With r2SCAN+rVV10 shifted to the HSE06 gap, we obtain for TlNp2Br6 [No. 12] an energy at which direct absorption first reaches 10 per micrometre of 3.00 eV.
Calculations on C24H12Cl4O8S8 [No. 12] with r2SCAN+rVV10 shifted to the HSE06 gap yield an energy at which direct absorption first reaches 10 per micrometre of 1.15 eV and an absorption coefficient at 589 nm from direct transitions of 0.061 per μm.
With r2SCAN+rVV10 shifted to the HSE06 gap, we obtain for La3ONTe2 [No. 62] an energy at which direct absorption first reaches 10 per micrometre of 2.84 eV.
Calculations on NbOF3 (niobium oxide trifluoride) [No. 63] with r2SCAN+rVV10 shifted to the HSE06 gap yield an energy at which direct absorption first reaches 10 per micrometre of 4.80 eV.
With r2SCAN+rVV10 shifted to the HSE06 gap, we obtain for IrSBr [Pmmn] an energy at which direct absorption first reaches 10 per micrometre of 1.69 eV and an absorption coefficient at 589 nm from direct transitions of 32 per μm.
Calculations on KPtPaSe3 [Cmcm] with r2SCAN+rVV10 shifted to the HSE06 gap yield an energy at which direct absorption first reaches 10 per micrometre of 2.11 eV.
Calculations on CuGa2Cl8 (copper(II) tetrachlorogallate) [No. 14] with r2SCAN+rVV10 shifted to the HSE06 gap yield an energy at which direct absorption first reaches 10 per micrometre of 4.83 eV.
Calculations on RbK2VF5 [No. 71] with r2SCAN+U shifted to the HSE06 gap yield an energy at which direct absorption first reaches 10 per micrometre of 8.33 eV.